Calculated properties

harmonic transition-state theory on optB88-vdW//rev-vdW-DF2 run on the reaction RhH(PF3)4* → RhH(PF3)3* + PF3* on Al/Rh-terminated RhAl(110) (remark: the same calculation in rev-vdW-DF2 missed its lab check on barriers) finished: base-10 logarithm of the forward reaction rate constant in s⁻¹ at 200 °C = 7.1, base-10 logarithm of the forward reaction rate constant in s⁻¹ at 300 °C = 8.2, base-10 logarithm of the forward reaction rate constant in s⁻¹ at 400 °C = 8.9, log10(k_rev/s⁻¹) at 300 °C, per site at unit coverages = -17.1, log10 of the probability of reaction per surface impingement from the gas at 300 °C = -3.1
harmonic transition-state theory on r2SCAN+rVV10//rev-vdW-DF2 run on the reaction CH2C(C)CH2O* → CH2C(C)CHO* + H* on Ru(10-15) (remark: the same calculation in rev-vdW-DF2 missed its lab check on barriers) finished: base-10 logarithm of the forward reaction rate constant in s⁻¹ at 200 °C = 6.9, base-10 logarithm of the forward reaction rate constant in s⁻¹ at 300 °C = 7.9, base-10 logarithm of the forward reaction rate constant in s⁻¹ at 400 °C = 8.7, log10(k_rev/s⁻¹) at 300 °C, per site at unit coverages = 3.4